DFT results

Compound  System  Functional  Remark  Result
process HCl + Si(OH)3(NH2) → NH3 + SiCl(OH)3 in the aqueous phase  undissociated solutes at 1 mol L⁻¹ in pure water, no explicit solvent molecules  PBE0-D3(BJ)/SMD//B3LYP-D4  checked against only a few measurements  Gibbs energy of reaction at 25 °C -37.6 kJ/mol
the aqueous reaction HF + H13FSi9 (SMILES F[Si]12[SiH2][SiH]3[SiH2][SiH]([SiH2][SiH]1[SiH2]3)[SiH2]2) → H14F2Si9 (SMILES F[Si]1(F)[SiH2][SiH]2[SiH2][SiH2][SiH2][SiH]([SiH2]2)[SiH2]1)  undissociated molecules at 1 mol/L in pure water, no explicit solvent  ωB97M-V/C-PCM//B3LYP-D4  checked against only a few measurements  Gibbs energy of reaction at 25 °C -104.7 kJ/mol
the aqueous reaction NH3 + Ge(OH)3(OGe(OH)3) → Ge(OH)3(NH2) + Ge(OH)4  undissociated molecules at 1 mol/L in pure water, no explicit solvent  LC-ωPBE-D3(BJ)/SMD//B3LYP-D4  checked against only a few measurements  Gibbs energy of reaction at 25 °C 13.2 kJ/mol
process HF + SiHF2(SiH3) → SiF3(SiH3) + H2 in the aqueous phase  undissociated solutes at 1 mol L⁻¹ in pure water, no explicit solvent molecules  LC-ωPBE-D3(BJ)/SMD//B3LYP-D4  checked against only a few measurements; the continuum hydrates HF too weakly  Gibbs energy of reaction at 25 °C -115.4 kJ/mol
the aqueous reaction CH3C(O)OOH + SiH2(OH)(SiH2PH2) → CH3COOH + SiH2(OH)(OSiH2PH2)  undissociated molecules at 1 mol/L in pure water, no explicit solvent  r2SCAN-D4/SMD//B3LYP-D4  checked against only a few measurements  Gibbs energy of reaction at 25 °C -517.0 kJ/mol
process HF + GeH2(SiH3)2 → GeHF(SiH3)2 + H2 in the aqueous phase  undissociated solutes at 1 mol L⁻¹ in pure water, no explicit solvent molecules  ωB97M-V/SMD//B3LYP-D4  checked against only a few measurements; the continuum hydrates HF too weakly  Gibbs energy of reaction at 25 °C -20.9 kJ/mol; electronic energy of reaction -15.8 kJ/mol
process H2O + GeH(OH)(SiH3)2 → GeH(OH)2(SiH3) + SiH4 in the aqueous phase  undissociated solutes at 1 mol L⁻¹ in pure water, no explicit solvent molecules  PBE0-D3(BJ)/SMD//B3LYP-D4  checked against only a few measurements  Gibbs energy of reaction at 25 °C -16.0 kJ/mol
aqueous reaction CH3COOH + Ga(OH)2(OGa(OH)2(H2O))(H2O) → Ga(OH)2(OC(O)(CH3))(H2O) + Ga(OH)3(H2O)  undissociated solutes at 1 mol L⁻¹ in pure water, no explicit solvent molecules  r2SCAN-D4/SMD//B3LYP-D4  checked against only a few measurements  Gibbs energy of reaction at 25 °C 25.2 kJ/mol
process H2O + Ge(OH)3(GeH3) → GeH4 + Ge(OH)4 in the aqueous phase  undissociated solutes at 1 mol L⁻¹ in pure water, no explicit solvent molecules  DLPNO-CCSD(T)/CBS//B3LYP-D4 plus ωB97M-V/SMD solvation  checked against only a few measurements  Gibbs energy of reaction at 25 °C -6.6 kJ/mol
the aqueous reaction CH3C(O)OOH + Si(OH)3(SiH3) → CH3COOH + Si(OH)3(OSiH3)  undissociated molecules at 1 mol/L in pure water, no explicit solvent  ωB97M-V/SMD//B3LYP-D4  checked against only a few measurements  Gibbs energy of reaction at 25 °C -550.3 kJ/mol; electronic energy of reaction -557.7 kJ/mol
process HF + SiH2Br(SiH3) → HBr + SiH2F(SiH3) in the aqueous phase  undissociated solutes at 1 mol L⁻¹ in pure water, no explicit solvent molecules  LC-ωPBE-D3(BJ)/SMD//B3LYP-D4  checked against only a few measurements; the continuum hydrates HF too weakly  Gibbs energy of reaction at 25 °C -16.7 kJ/mol
the aqueous reaction H2O2 + In(OH)2(OInF(OH)(H2O))(H2O) → InF(OH)(OOH)(H2O) + In(OH)3(H2O)  undissociated molecules at 1 mol/L in pure water, no explicit solvent  ωB97M-V/SMD//B3LYP-D4  checked against only a few measurements  Gibbs energy of reaction at 25 °C 49.5 kJ/mol; electronic energy of reaction 69.5 kJ/mol
the aqueous reaction CH3C(O)OOH + GeF3(GeH3) → CH3COOH + GeF3(OGeH3)  undissociated molecules at 1 mol/L in pure water, no explicit solvent  DLPNO-CCSD(T)/CBS//B3LYP-D4 plus ωB97M-V/SMD solvation  checked against only a few measurements  Gibbs energy of reaction at 25 °C -341.5 kJ/mol
the aqueous reaction HF + H8O13Si8 (SMILES O[Si]12O[SiH]3O[SiH]4O[SiH]5O[SiH](O3)O[SiH](O[SiH](O5)O[SiH](O4)O1)O2) → H9FO13Si8 (SMILES O[SiH]1O[SiH]2O[SiH]3O[SiH](O1)O[SiH]1O[SiH](O3)O[SiH](O2)O[Si](O)(F)O1)  undissociated molecules at 1 mol/L in pure water, no explicit solvent  ωB97M-V/C-PCM//B3LYP-D4  checked against only a few measurements  Gibbs energy of reaction at 25 °C -6.9 kJ/mol
process H2O2 + Si(OH)3(GeH3) → H2O + Si(OH)3(OGeH3) in the aqueous phase  undissociated solutes at 1 mol L⁻¹ in pure water, no explicit solvent molecules  PBE0-D3(BJ)/SMD//B3LYP-D4  checked against only a few measurements  Gibbs energy of reaction at 25 °C -448.8 kJ/mol
the aqueous reaction H2O2 + SnH3(SiH3) → H2O + SnH3(OSiH3)  undissociated molecules at 1 mol/L in pure water, no explicit solvent  PBE0-D3(BJ)/SMD//B3LYP-D4  checked against only a few measurements  Gibbs energy of reaction at 25 °C -398.8 kJ/mol